First-principles data

Crystal & Space group & Method & Y 4d projected DOS at the Fermi level (states/eV per Y atom) & Hf 5d projected DOS at the Fermi level (states/eV per Hf atom) & Ga 4s projected DOS at the Fermi level (states/eV per Ga atom) & Ga 4p projected DOS at the Fermi level (states/eV per Ga atom) \\
\hline
Y3HfGa12 & P4/mmm & r²SCAN & 0.40 & 0.54 & 0.094 & 0.23 \\